## CH3CH2CH3 adsorbed on the Ru(10-15) surface
r2SCAN+rVV10//rev-vdW-DF2 results
remark: the same calculation in rev-vdW-DF2 missed its lab check on binding energies
adsorption free energy in the harmonic approximation at 200 °C and 10 Pa: 0.22 eV
adsorption free energy in the harmonic approximation at 300 °C and 10 Pa: 0.46 eV
adsorption free energy in the harmonic approximation at 400 °C and 10 Pa: 0.69 eV

## MoOF adsorbed on Mo(110)
RPBE//rev-vdW-DF2 results
remark: the same calculation in rev-vdW-DF2 missed its lab check on binding energies
adsorption free energy in the harmonic approximation at 200 °C and 10 Pa: -2.95 eV
adsorption free energy in the harmonic approximation at 300 °C and 10 Pa: -2.67 eV
adsorption free energy in the harmonic approximation at 400 °C and 10 Pa: -2.39 eV

## adsorbed HBr on ε-TaN(10-11) (N termination)
r2SCAN+rVV10//rev-vdW-DF2 results
remark: the same calculation in rev-vdW-DF2 missed its lab check on binding energies
adsorption free energy in the harmonic approximation at 200 °C and 10 Pa: 0.12 eV
adsorption free energy in the harmonic approximation at 300 °C and 10 Pa: 0.34 eV
adsorption free energy in the harmonic approximation at 400 °C and 10 Pa: 0.55 eV

## CH3OH adsorbed on Al/Co-terminated CoAl(110)
r2SCAN+rVV10//rev-vdW-DF2 results
remark: the same calculation in rev-vdW-DF2 missed its lab check on binding energies; the slab's lower magnetic state isn't used
adsorption free energy in the harmonic approximation at 200 °C and 10 Pa: 0.50 eV
adsorption free energy in the harmonic approximation at 300 °C and 10 Pa: 0.73 eV
adsorption free energy in the harmonic approximation at 400 °C and 10 Pa: 0.95 eV

## HCOOH adsorbed on the Co(0001) surface
rev-vdW-DF2 results
remark: this method missed its lab check on binding energies
adsorption free energy in the harmonic approximation at 200 °C and 10 Pa: 0.54 eV
adsorption free energy in the harmonic approximation at 300 °C and 10 Pa: 0.78 eV
adsorption free energy in the harmonic approximation at 400 °C and 10 Pa: 1.02 eV

## HF on the Si-terminated (111) surface of NiSi2
r2SCAN+rVV10//rev-vdW-DF2 results
remark: the same calculation in rev-vdW-DF2 missed its lab check on binding energies
adsorption free energy in the harmonic approximation at 200 °C and 10 Pa: 0.71 eV
adsorption free energy in the harmonic approximation at 300 °C and 10 Pa: 0.89 eV
adsorption free energy in the harmonic approximation at 400 °C and 10 Pa: 1.07 eV

## SiH3F adsorbed on Si-terminated Mo3Si(110)
rev-vdW-DF2 results
remark: this method missed its lab check on binding energies
adsorption free energy in the harmonic approximation at 200 °C and 10 Pa: -0.30 eV
adsorption free energy in the harmonic approximation at 300 °C and 10 Pa: -0.05 eV
adsorption free energy in the harmonic approximation at 400 °C and 10 Pa: 0.21 eV

## cyclo[C(CH2CH3)(SiH3)CHCHCHCH] adsorbed on Ni/Si-terminated NiSi(010) (axes b < a < c)
RPBE//rev-vdW-DF2 results
remark: the same calculation in rev-vdW-DF2 missed its lab check on binding energies
adsorption free energy in the harmonic approximation at 200 °C and 10 Pa: 0.65 eV
adsorption free energy in the harmonic approximation at 300 °C and 10 Pa: 0.98 eV
adsorption free energy in the harmonic approximation at 400 °C and 10 Pa: 1.31 eV

## cyclo[C(O)CH2CHCHCHCHCHCH](ads) on Cu(111)
optB88-vdW//rev-vdW-DF2 results
remark: the same calculation in rev-vdW-DF2 missed its lab check on binding energies
adsorption free energy in the harmonic approximation at 200 °C and 10 Pa: 0.26 eV
adsorption free energy in the harmonic approximation at 300 °C and 10 Pa: 0.56 eV
adsorption free energy in the harmonic approximation at 400 °C and 10 Pa: 0.84 eV

## AlH2(N(CH3)2)/NiAl(110) (Al/Ni termination)
RPBE//rev-vdW-DF2 results
remark: the same calculation in rev-vdW-DF2 missed its lab check on binding energies
adsorption free energy in the harmonic approximation at 200 °C and 10 Pa: 0.01 eV
adsorption free energy in the harmonic approximation at 300 °C and 10 Pa: 0.29 eV
adsorption free energy in the harmonic approximation at 400 °C and 10 Pa: 0.57 eV

## cyclo[C(CH2)CHCHCHCH] adsorbed on Pt(111)
r2SCAN+rVV10//rev-vdW-DF2 results
remark: the same calculation in rev-vdW-DF2 missed its lab check on binding energies
adsorption free energy in the harmonic approximation at 200 °C and 10 Pa: -2.51 eV
adsorption free energy in the harmonic approximation at 300 °C and 10 Pa: -2.21 eV
adsorption free energy in the harmonic approximation at 400 °C and 10 Pa: -1.91 eV

## BH2OC(CF3)(CHC(CF3)(O)) adsorbed on Ir(211)
rev-vdW-DF2 results
remark: this method missed its lab check on binding energies; a bond is so stretched that an adsorbate may be little more than its pieces; some starts fell apart, so it may be short-lived
adsorption free energy in the harmonic approximation at 200 °C and 10 Pa: -1.41 eV
adsorption free energy in the harmonic approximation at 300 °C and 10 Pa: -1.12 eV
adsorption free energy in the harmonic approximation at 400 °C and 10 Pa: -0.84 eV

## CpH adsorbed on Si-terminated MnP-type RhSi(011) (axes b < a < c)
optB88-vdW//rev-vdW-DF2 results
remark: the same calculation in rev-vdW-DF2 missed its lab check on binding energies
adsorption free energy in the harmonic approximation at 200 °C and 10 Pa: -0.32 eV
adsorption free energy in the harmonic approximation at 300 °C and 10 Pa: -0.03 eV
adsorption free energy in the harmonic approximation at 400 °C and 10 Pa: 0.25 eV

## atomic Cl adsorbed on Si-terminated Mo5Si3(110)
r2SCAN+rVV10//rev-vdW-DF2 results
remark: the same calculation in rev-vdW-DF2 missed its lab check on binding energies
adsorption free energy in the harmonic approximation at 200 °C and 10 Pa: -2.93 eV
adsorption free energy in the harmonic approximation at 300 °C and 10 Pa: -2.72 eV
adsorption free energy in the harmonic approximation at 400 °C and 10 Pa: -2.52 eV

## chd adsorbed on Si-terminated tetragonal MoSi2(112), chd: 1,3-cyclohexadiene
optB88-vdW//rev-vdW-DF2 results
remark: the same calculation in rev-vdW-DF2 missed its lab check on binding energies
adsorption free energy in the harmonic approximation at 200 °C and 10 Pa: -0.58 eV
adsorption free energy in the harmonic approximation at 300 °C and 10 Pa: -0.29 eV
adsorption free energy in the harmonic approximation at 400 °C and 10 Pa: 0.00 eV

## atomic Cl adsorbed on Ru/Si-terminated CsCl-type RuSi(110)
rev-vdW-DF2 results
remark: this method missed its lab check on binding energies
adsorption free energy in the harmonic approximation at 200 °C and 10 Pa: -2.09 eV
adsorption free energy in the harmonic approximation at 300 °C and 10 Pa: -1.89 eV
adsorption free energy in the harmonic approximation at 400 °C and 10 Pa: -1.69 eV

## SiBrI3 on Si-terminated tetragonal WSi2(112)
r2SCAN+rVV10//rev-vdW-DF2 results
remark: the same calculation in rev-vdW-DF2 missed its lab check on binding energies; an adsorbate has partly split; some starts fell apart, so it may be short-lived
adsorption free energy in the harmonic approximation at 200 °C and 10 Pa: -0.81 eV
adsorption free energy in the harmonic approximation at 300 °C and 10 Pa: -0.56 eV
adsorption free energy in the harmonic approximation at 400 °C and 10 Pa: -0.31 eV

## NbCp(CO)4 adsorbed on Si-terminated NbSi2(10-12)
r2SCAN+rVV10//rev-vdW-DF2 results
remark: the same calculation in rev-vdW-DF2 missed its lab check on binding energies; some starts fell apart, so it may be short-lived
adsorption free energy in the harmonic approximation at 200 °C and 10 Pa: -0.21 eV
adsorption free energy in the harmonic approximation at 300 °C and 10 Pa: 0.10 eV
adsorption free energy in the harmonic approximation at 400 °C and 10 Pa: 0.42 eV

## HiPr-amd adsorbed on Co/Si-terminated CoSi(100), HiPr-amd: N,N'-diisopropylacetamidine
rev-vdW-DF2 results
remark: this method missed its lab check on binding energies
adsorption free energy in the harmonic approximation at 200 °C and 10 Pa: -0.34 eV
adsorption free energy in the harmonic approximation at 300 °C and 10 Pa: -0.01 eV
adsorption free energy in the harmonic approximation at 400 °C and 10 Pa: 0.32 eV

## SiHBr3/C54-TiSi2(131) (Si/Ti-terminated, axis convention a < b < c)
optB88-vdW//rev-vdW-DF2 results
remark: the same calculation in rev-vdW-DF2 missed its lab check on binding energies; some starts fell apart, so it may be short-lived
adsorption free energy in the harmonic approximation at 200 °C and 10 Pa: -0.04 eV
adsorption free energy in the harmonic approximation at 300 °C and 10 Pa: 0.21 eV
adsorption free energy in the harmonic approximation at 400 °C and 10 Pa: 0.46 eV

## Al(CH3CH(CH2)CH3)2Cp adsorbed on Al-terminated RuAl(100)
rev-vdW-DF2 results
remark: this method missed its lab check on binding energies
adsorption free energy in the harmonic approximation at 200 °C and 10 Pa: -0.28 eV
adsorption free energy in the harmonic approximation at 300 °C and 10 Pa: 0.05 eV
adsorption free energy in the harmonic approximation at 400 °C and 10 Pa: 0.38 eV

## BH2Cl adsorbed on Rh(111)
r2SCAN+rVV10//rev-vdW-DF2 results
remark: the same calculation in rev-vdW-DF2 missed its lab check on binding energies; some starts fell apart, so it may be short-lived; the slab's lower magnetic state isn't used
adsorption free energy in the harmonic approximation at 200 °C and 10 Pa: -1.51 eV
adsorption free energy in the harmonic approximation at 300 °C and 10 Pa: -1.26 eV
adsorption free energy in the harmonic approximation at 400 °C and 10 Pa: -1.01 eV

## Ta(CH3)3Cl2 on the Al-terminated (110) surface of Al3Ta
optB88-vdW//rev-vdW-DF2 results
remark: the same calculation in rev-vdW-DF2 missed its lab check on binding energies; an adsorbed state has a lower form, perhaps behind a barrier
adsorption free energy in the harmonic approximation at 200 °C and 10 Pa: 0.61 eV
adsorption free energy in the harmonic approximation at 300 °C and 10 Pa: 0.87 eV
adsorption free energy in the harmonic approximation at 400 °C and 10 Pa: 1.12 eV

## Al(C2H5)F2 on the Al/Ir-terminated (110) surface of IrAl
optB88-vdW//rev-vdW-DF2 results
remark: the same calculation in rev-vdW-DF2 missed its lab check on binding energies
adsorption free energy in the harmonic approximation at 200 °C and 10 Pa: -0.83 eV
adsorption free energy in the harmonic approximation at 300 °C and 10 Pa: -0.55 eV
adsorption free energy in the harmonic approximation at 400 °C and 10 Pa: -0.27 eV